crystal & symmetry & system & method & remark & result & measured \\
\hline
CoPt & - & (110) surface slab, about 11 Å thick, with silicon in place of the outermost platinum & GGA-PBE & doubtful & spin polarisation near the Fermi level -62.11 % & - \\
tetragonal CoAgAl2(110) surface & P4/mmm & 8.1 Å thick film & GGA-PBEsol & doubtful & spin polarisation near the Fermi level -6.20 % & - \\
alpha-Fe(111) surface & - & 12.1 Å thick film & GGA-PBEsol & - & spin polarisation near the Fermi level 18.36 %; largest spin moment on one atom 2.760 μB & - \\
rock-salt NiO & - & - & GGA-PBEsol & not the ground state & spin polarisation near the Fermi level -18.85 %; largest spin moment on one atom 1.022 μB & ordered moment 2 μB (for Ni, bulk) \\
tetragonal CeCuSb2(100) surface & P4/nmm & 4.3 Å thick film & GGA-PBEsol & - & spin polarisation near the Fermi level 85.95 %; largest spin moment on one atom 0.832 μB & - \\
cubic CoPtAgAl(110) surface & F-43m & 4.3 Å thick film & GGA-PBEsol & - & spin polarisation near the Fermi level -58.63 % & - \\
beta-TiCl3 & - & substitutional Zr on the Ti site, Zr doping level: 16.7% & PBE+D3(BJ) & doubtful: the k-mesh, or the interpolation on it, may be too coarse & spin polarisation near the Fermi level 34.92 %; net spin moment of the cell 0.935 μB; largest spin moment on one atom 0.202 μB & - \\
orthorhombic VSnO4 & Cmmm & neutral O vacancy (next to 1 Sn and 2 V), supercell of 24 atoms & GGA-PBEsol & - & spin polarisation near the Fermi level 95.32 %; net spin moment of the cell 5.992 μB; largest spin moment on one atom 1.428 μB & - \\
B2 FeRh & Pm-3m & (110) surface, 8.4 Å film & GGA-PBEsol & - & spin polarisation near the Fermi level -54.11 %; largest spin moment on one atom 3.217 μB & - \\
VO2(R) & - & (100) surface plane, 11.3 Å thick film & GGA-PBEsol & doubtful & spin polarisation near the Fermi level 92.69 % & - \\
tetragonal CeRuPO(100) surface & P4/nmm & 8.0 Å thick film & GGA-PBE & - & spin polarisation near the Fermi level 64.89 %; largest spin moment on one atom 0.570 μB & - \\
cubic MnZn(110) surface & Pm-3m & 8.5 Å thick film & GGA-PBE & not the ground state; doubtful & spin polarisation near the Fermi level -60.36 % & - \\
orthorhombic CoPt2Cu(110) surface & Pmmm & 6.5 Å thick film & GGA-PBEsol & doubtful & spin polarisation near the Fermi level -61.25 % & - \\
TiCrTe4 & C2/m & sheet, 2 layers & LDA & doubtful & spin polarisation near the Fermi level 32.02 % & - \\
cubic CoZrF6 & Fm-3m & Sc substituting for Zr, 1 in 4 & r2SCAN+rVV10 & - & spin polarisation near the Fermi level -100 %; net spin moment of the cell 13 μB; largest spin moment on one atom 2.813 μB & - \\
L12 Ni3Fe(111) surface & Pm-3m & 6.1 Å thick film & GGA-PBE & doubtful & spin polarisation near the Fermi level -65.98 % & - \\
O'3-NaNiO2 & - & - & GGA-PBEsol & doubtful: the average over energy may be far from the value at the Fermi level itself, and can even change the other way & spin polarisation near the Fermi level 85.42 % & - \\